With HSE06 (partly with r²SCAN force constants) + T-matrix and Boltzmann transport, we obtain for Cd_Mg in MgO in Fm-3m (1 × 10²⁰ neutral defects per cubic centimeter) (remark: the same calculation in r2SCAN missed its lab check) an average inverse relaxation time for phonon-defect scattering at 2 THz of 1.7 ns⁻¹, an average inverse relaxation time for phonon-defect scattering at 3 THz of 18 ns⁻¹, an average inverse relaxation time for phonon-defect scattering at 4 THz of 260 ns⁻¹, an average inverse relaxation time for phonon-defect scattering at 6 THz of 82 ns⁻¹, an average inverse relaxation time for phonon-defect scattering at 8 THz of 46 ns⁻¹ and an average inverse relaxation time for phonon-defect scattering at 12 THz of 130 ns⁻¹.

With PBEsol (partly with r²SCAN force constants) + T-matrix and Boltzmann transport, we obtain for W_C in zinc blende CSi (defect charge +4, off-center W resembling an interstitial next to a vacancy, scattering by free carriers excluded, 1e20 defects per cm³) (remark: the same calculation in r2SCAN missed its lab check on dopants that give free carriers; the defect's scattering is probably a little low) an average inverse relaxation time for phonon-defect scattering at 2 THz of 16 ns⁻¹, an average inverse relaxation time for phonon-defect scattering at 3 THz of 130 ns⁻¹, an average inverse relaxation time for phonon-defect scattering at 4 THz of 450 ns⁻¹, an average inverse relaxation time for phonon-defect scattering at 6 THz of 310 ns⁻¹, an average inverse relaxation time for phonon-defect scattering at 8 THz of 230 ns⁻¹ and an average inverse relaxation time for phonon-defect scattering at 12 THz of 260 ns⁻¹.

With HSE06 (partly with r²SCAN force constants) + T-matrix and Boltzmann transport, we obtain for O_C in cubic diamond (C) (1×10²⁰ cm⁻³ of defects in the -2 charge state, neglecting phonon-carrier scattering) (remark: the same calculation in r2SCAN missed its lab check on dopants that give free carriers; from a small supercell, whose images affect the defect strongly) an average inverse relaxation time for phonon-defect scattering at 4 THz of 0.51 ns⁻¹, an average inverse relaxation time for phonon-defect scattering at 6 THz of 3.5 ns⁻¹, an average inverse relaxation time for phonon-defect scattering at 8 THz of 120 ns⁻¹, an average inverse relaxation time for phonon-defect scattering at 12 THz of 180 ns⁻¹, an average inverse relaxation time for phonon-defect scattering at 16 THz of 150 ns⁻¹ and an average inverse relaxation time for phonon-defect scattering at 24 THz of 120 ns⁻¹.

Calculations on Mg_i in diamond cubic Si in Fd-3m (1×10²⁰ cm⁻³ of defects in the +2 charge state, neglecting phonon-carrier scattering) with PBEsol (partly with r²SCAN force constants) + T-matrix and Boltzmann transport (remark: the same calculation in r2SCAN missed its lab check on dopants that give free carriers) yield an average inverse relaxation time for phonon-defect scattering at 1 THz of 0.044 ns⁻¹, an average inverse relaxation time for phonon-defect scattering at 1.5 THz of 0.26 ns⁻¹, an average inverse relaxation time for phonon-defect scattering at 2 THz of 1.0 ns⁻¹, an average inverse relaxation time for phonon-defect scattering at 3 THz of 15 ns⁻¹, an average inverse relaxation time for phonon-defect scattering at 4 THz of 56 ns⁻¹ and an average inverse relaxation time for phonon-defect scattering at 6 THz of 120 ns⁻¹.

Calculations on C_Zn in wurtzite OZn (charge state +2, off-center C, free-carrier scattering neglected, defect concentration 1×10²⁰ cm⁻³) with HSE06 (partly with r²SCAN force constants) + T-matrix and Boltzmann transport (remark: the same calculation in r2SCAN missed its lab check on dopants that give free carriers; the defect's scattering is probably a little low; the longest shear waves are probably too slow; rough, as an atom is too loosely held to be harmonic) yield an average inverse relaxation time for phonon-defect scattering at 0.5 THz of 0.47 ns⁻¹ and an average inverse relaxation time for phonon-defect scattering at 1 THz of 20 ns⁻¹.

With PBEsol (partly with r²SCAN force constants) + T-matrix and Boltzmann transport, we obtain for Al_Si in beta-N4Si3 in P63/m (1×10²⁰ cm⁻³ of defects in the -1 charge state, neglecting phonon-carrier scattering) (remark: the same calculation in r2SCAN missed its lab check on dopants that give free carriers; the defect's scattering is probably a little low; this method makes the pure crystal's conductivity far too high) an average inverse relaxation time for phonon-defect scattering at 2 THz of 0.16 ns⁻¹, an average inverse relaxation time for phonon-defect scattering at 3 THz of 1.5 ns⁻¹, an average inverse relaxation time for phonon-defect scattering at 4 THz of 2.3 ns⁻¹, an average inverse relaxation time for phonon-defect scattering at 6 THz of 19 ns⁻¹, an average inverse relaxation time for phonon-defect scattering at 8 THz of 48 ns⁻¹ and an average inverse relaxation time for phonon-defect scattering at 12 THz of 43 ns⁻¹.

Calculations on Sn_In in GaInO4Zn in R3m (ordered host, 1×10²⁰ defects per cm³ in charge state +1, excluding free-carrier scattering) with PBEsol (partly with r²SCAN force constants) + T-matrix and Boltzmann transport (remark: the same calculation in r2SCAN missed its lab check on dopants that give free carriers; the defect's scattering is probably a little low; the real, disordered material conducts heat much less well) yield an average inverse relaxation time for phonon-defect scattering at 0.5 THz of 0.0035 ns⁻¹, an average inverse relaxation time for phonon-defect scattering at 1 THz of 0.046 ns⁻¹, an average inverse relaxation time for phonon-defect scattering at 1.5 THz of 0.19 ns⁻¹, an average inverse relaxation time for phonon-defect scattering at 2 THz of 0.53 ns⁻¹, an average inverse relaxation time for phonon-defect scattering at 3 THz of 15 ns⁻¹ and an average inverse relaxation time for phonon-defect scattering at 4 THz of 15 ns⁻¹.

With r²SCAN + T-matrix and Boltzmann transport, we obtain for Re_Ga in cubic AsGa (1 × 10²⁰ neutral defects per cubic centimeter) (remark: this method missed its lab check) an average inverse relaxation time for phonon-defect scattering at 0.5 THz of 0.034 ns⁻¹, an average inverse relaxation time for phonon-defect scattering at 1 THz of 0.60 ns⁻¹, an average inverse relaxation time for phonon-defect scattering at 1.5 THz of 4.7 ns⁻¹, an average inverse relaxation time for phonon-defect scattering at 2 THz of 21 ns⁻¹, an average inverse relaxation time for phonon-defect scattering at 3 THz of 17 ns⁻¹ and an average inverse relaxation time for phonon-defect scattering at 4 THz of 14 ns⁻¹.

Calculations on Si_Sb in cubic AlSb (1×10²⁰ cm⁻³ of defects in the -1 charge state, neglecting phonon-carrier scattering) with r²SCAN + T-matrix and Boltzmann transport (remark: this method missed its lab check on dopants that give free carriers; the defect's scattering is probably a little low) yield an average inverse relaxation time for phonon-defect scattering at 0.5 THz of 0.040 ns⁻¹, an average inverse relaxation time for phonon-defect scattering at 1 THz of 0.70 ns⁻¹, an average inverse relaxation time for phonon-defect scattering at 1.5 THz of 4.6 ns⁻¹, an average inverse relaxation time for phonon-defect scattering at 2 THz of 18 ns⁻¹ and an average inverse relaxation time for phonon-defect scattering at 3 THz of 77 ns⁻¹.

With HSE06 (partly with r²SCAN force constants) + T-matrix and Boltzmann transport, we obtain for F_O in monoclinic Ga2O3 (3-fold O site, two of its bonds to octahedral Ga, q = +1, without phonon-carrier scattering, defect density 1e20 cm⁻³) (remark: the same calculation in r2SCAN missed its lab check on dopants that give free carriers; the defect's scattering is probably a little low) an average inverse relaxation time for phonon-defect scattering at 1.5 THz of 0.57 ns⁻¹, an average inverse relaxation time for phonon-defect scattering at 2 THz of 2.6 ns⁻¹, an average inverse relaxation time for phonon-defect scattering at 3 THz of 17 ns⁻¹, an average inverse relaxation time for phonon-defect scattering at 4 THz of 34 ns⁻¹ and an average inverse relaxation time for phonon-defect scattering at 6 THz of 47 ns⁻¹.

With HSE06 (partly with r²SCAN force constants) + T-matrix and Boltzmann transport, we obtain for B_N in wurtzite AlN (1×10²⁰ cm⁻³ of defects in the -2 charge state, neglecting phonon-carrier scattering) (remark: the same calculation in r2SCAN missed its lab check on dopants that give free carriers; the defect's scattering is probably a little low; the change in the bonds probably reaches beyond the atoms calculated) an average inverse relaxation time for phonon-defect scattering at 2 THz of 0.52 ns⁻¹, an average inverse relaxation time for phonon-defect scattering at 3 THz of 3.9 ns⁻¹, an average inverse relaxation time for phonon-defect scattering at 4 THz of 110 ns⁻¹, an average inverse relaxation time for phonon-defect scattering at 6 THz of 55 ns⁻¹, an average inverse relaxation time for phonon-defect scattering at 8 THz of 87 ns⁻¹ and an average inverse relaxation time for phonon-defect scattering at 12 THz of 87 ns⁻¹.

With PBEsol (partly with r²SCAN force constants) + T-matrix and Boltzmann transport, we obtain for Ga_In in bixbyite In2O3 in Ia-3 (S6 site of the In sublattice, no net charge, 1x10^20 defects per cm^3) (remark: the same calculation in r2SCAN missed its lab check) an average inverse relaxation time for phonon-defect scattering at 0.5 THz of 0.0050 ns⁻¹, an average inverse relaxation time for phonon-defect scattering at 1 THz of 0.084 ns⁻¹, an average inverse relaxation time for phonon-defect scattering at 1.5 THz of 0.48 ns⁻¹, an average inverse relaxation time for phonon-defect scattering at 2 THz of 1.8 ns⁻¹, an average inverse relaxation time for phonon-defect scattering at 3 THz of 17 ns⁻¹ and an average inverse relaxation time for phonon-defect scattering at 4 THz of 23 ns⁻¹.

Calculations on Si_B in c-BN (1×10²⁰ cm⁻³ of defects in the +1 charge state, neglecting phonon-carrier scattering) with PBEsol (partly with r²SCAN force constants) + T-matrix and Boltzmann transport (remark: the same calculation in r2SCAN missed its lab check on dopants that give free carriers; the defect's scattering is probably a little low) yield an average inverse relaxation time for phonon-defect scattering at 3 THz of 0.066 ns⁻¹, an average inverse relaxation time for phonon-defect scattering at 4 THz of 0.23 ns⁻¹, an average inverse relaxation time for phonon-defect scattering at 6 THz of 1.5 ns⁻¹, an average inverse relaxation time for phonon-defect scattering at 8 THz of 8.0 ns⁻¹, an average inverse relaxation time for phonon-defect scattering at 12 THz of 160 ns⁻¹ and an average inverse relaxation time for phonon-defect scattering at 16 THz of 90 ns⁻¹.

With HSE06 (partly with r²SCAN force constants) + T-matrix and Boltzmann transport, we obtain for Fe_i in rutile O2Sn (defect conc. 1E20/cm3, q = +3, 5 unpaired e⁻, excl. free-carrier scattering) (remark: the same calculation in r2SCAN missed its lab check on dopants that give free carriers; the defect's scattering is probably a little low; leaves out scattering by the defect's spin or reorientation) an average inverse relaxation time for phonon-defect scattering at 1.5 THz of 6.0 ns⁻¹, an average inverse relaxation time for phonon-defect scattering at 2 THz of 55 ns⁻¹, an average inverse relaxation time for phonon-defect scattering at 3 THz of 140 ns⁻¹, an average inverse relaxation time for phonon-defect scattering at 4 THz of 140 ns⁻¹, an average inverse relaxation time for phonon-defect scattering at 6 THz of 150 ns⁻¹ and an average inverse relaxation time for phonon-defect scattering at 8 THz of 160 ns⁻¹.

Calculations on Al_i in cubic AsB (1×10²⁰ cm⁻³ of defects in the +1 charge state, neglecting phonon-carrier scattering) with PBEsol (partly with r²SCAN force constants) + T-matrix and Boltzmann transport (remark: the same calculation in r2SCAN missed its lab check on dopants that give free carriers; rough, as its electronic state depends on the k-points; the force constants are rough) yield an average inverse relaxation time for phonon-defect scattering at 1.5 THz of 0.51 ns⁻¹, an average inverse relaxation time for phonon-defect scattering at 2 THz of 1.9 ns⁻¹, an average inverse relaxation time for phonon-defect scattering at 3 THz of 17 ns⁻¹, an average inverse relaxation time for phonon-defect scattering at 4 THz of 99 ns⁻¹, an average inverse relaxation time for phonon-defect scattering at 6 THz of 120 ns⁻¹ and an average inverse relaxation time for phonon-defect scattering at 8 THz of 69 ns⁻¹.

With r²SCAN + T-matrix and Boltzmann transport, we obtain for boron vacancies in zinc blende BP in F-43m (1×10²⁰ cm⁻³ of defects in the -3 charge state, neglecting phonon-carrier scattering) (remark: this method missed its lab check on dopants that give free carriers; a lower structure may have been missed; this charge state may not be the stable one) an average inverse relaxation time for phonon-defect scattering at 1.5 THz of 0.17 ns⁻¹, an average inverse relaxation time for phonon-defect scattering at 2 THz of 0.55 ns⁻¹, an average inverse relaxation time for phonon-defect scattering at 3 THz of 3.1 ns⁻¹, an average inverse relaxation time for phonon-defect scattering at 4 THz of 12 ns⁻¹, an average inverse relaxation time for phonon-defect scattering at 6 THz of 170 ns⁻¹ and an average inverse relaxation time for phonon-defect scattering at 8 THz of 190 ns⁻¹.